First-principles data

Crystal & Symmetry & System & Method & Result \\
\hline
orthorhombic In7Ag4Au & #38 & neutral gold-on-indium antisite (10-fold site), 24 atoms/cell & v2-sregTM & average DOS within approximately ±0.4 eV of the Fermi level 0.374 states/eV per atom \\
ordered Cs0.6Rb0.4I & - & thin film exposing the (100) face, ~8 Å slab cut parallel to {211} of the cubic parent structure, with K occupying the outermost Cs sites & HSE & EA 2.04 eV \\
tetragonal Al5Cu2CoRu2 & #99 & - & GGA-PBEsol & average DOS within approximately ±0.4 eV of the Fermi level 0.431 states/eV per atom; degree of spin polarisation around EF 0.47 %; largest on-site spin moment 0.226 μB \\
trigonal Sn6Ge5Si & #156 & aluminum incorporated on the germanium sublattice (site 2 of 5), 1 out of 15 & SCAN & average DOS within approximately ±0.4 eV of the Fermi level 0.116 states/eV per atom \\
HgZnSSe & Pm & neutral S-on-Se antisite (next to 3 Hg and 1 Zn), 32-atom cell & HSE & mean outward NN displacement Δr around the defect -0.085 Å; largest host-atom relaxation distance 0.102 Å \\
K2Ag2GeSe4 & Fddd & (010) surface, 10.2 Å film & r²SCAN & calculated lowest direct bandgap 1.801 eV \\
Ni3Rh2 & - & thin film exposing the (0001) face, ~10 Å slab cut parallel to {111} of the cubic parent structure, with Co occupying the outermost Ni sites & HSE & calculated band gap 0.00 eV \\
tetragonal AuRb3I2 & #139 & (100) slab, film thickness 5.1 Å & HSE & calculated band gap 3.64 eV \\